Crystal, Symmetry, Case, Theory, Remark, Result
tetragonal BaCuSn3, "I4mm, #107", -, SevenNet-0 (machine-learned potential), -, volume 27.5 Å³ per atom
monoclinic LaIn2BiTe3S, "Pm, #6", -, HSE06, -, theoretical band gap 0.65 eV
monoclinic ordered In0.75Ga0.25P0.5Sb0.5, "C2/m, #12", -, PBEsol, -, volume 22.7 Å³ per atom
Na2HgSiSe4, I-42m, -, r²SCAN, -, theoretical band gap 1.83 eV
triclinic ZnGaAlSeS2Te, "P1, #1", -, vdW-DF3-opt2, doubtful, electron effective mass 0.19 electron masses
Pb6S5, C2/m, -1% biaxial strain in the (001) plane, HSE06, -, volume 27.6 Å³ per atom
orthorhombic ordered Hg0.2Mg0.8Se0.8Te0.2, "Imm2, #44", -, PBEsol, -, formation energy -0.92 eV per atom
Ca2Pd3Au, R-3m, -, vdW-DF-C09, -, volume 18.8 Å³ per atom
tetragonal RuSi2, "I4/mcm, #140", in the CoSi2 lattice, OFR2, -, density of states within about 0.2 eV of the Fermi level 0.581 states/eV per atom
MgHg2Zn2S5, I-4m2, -, PET-MAD-S 1.6 (machine-learned potential), -, elastic constant C44 27.84 GPa; Poisson's ratio (Hill average) 0.352; longitudinal speed of sound in a polycrystal 4.157 km/s; transverse speed of sound in a polycrystal 1.985 km/s; elastic Debye temperature 234.8 K
cubic Fe2CoSn, "F-43m, #216", -, BEEF-vdW, -, formation energy 0.02 eV per atom
orthorhombic Zr2Ni2Sn, "Cmmm, #65", -, HSE06, without LO-TO splitting, highest zone-center phonon 251 cm⁻¹